Simulation summary

formula	space group	case	functional	remark	result	experiment
BaInSrZn6	P3m1	-	DFT-LDA	doubtful: the cell and its end members may not have kept one structure	mixing enthalpy with respect to P-3m1 Sr2Zn6In and P-3m1 Ba2Zn6In 4.931 meV/atom	-
Fe12PdPt3	Im-3m	-	r2SCAN meta-GGA	-	DOS within ~0.4 eV of EF 0.867 states/eV per atom; spin polarization ratio near the Fermi energy -72.51 %; largest local spin magnetic moment μ_spin 3.098 μB; mL (most magnetic element) 0.063 μB; mixing enthalpy with respect to Pm-3m Fe3Pt and Pm-3m Fe3Pd -1.398 meV/atom	-
B1 americium monophosphide (001) surface	-	8.4 Å thick film	GGA-PBEsol	-	work function Φ 3.69 eV	-
MgRh3In2	P-3m1	(10-10) surface, 15.5 Å film	GGA-PBEsol	-	surface energy γ 2.01 J/m²	-
tungstic oxide (WO3)	P4/nmm	-	WC	-	calculated widest DOS gap near the Fermi level EF 0.535 eV; calculated energy gap between occupied and unoccupied states 0.535 eV	WO3 (monoclinic, P21/c): band gap 2.8 eV
CuMn4S8 (001) surface	F-43m	9.2 Å thick film	GGA-PBEsol	not the ground state; doubtful	IP 5.45 eV	-
PSn3Zr5	P63/mcm	Bi incorporated on the P sublattice (BiP), substitution level 1/4	PET-MAD-S 1.6 (machine-learned potential)	-	energy of substitution 3.36 eV	-
Zr4GaPN2	P-6m2	O substituting for N, 1 in 8	GGA-PBEsol	-	energy of substitution -1.07 eV	-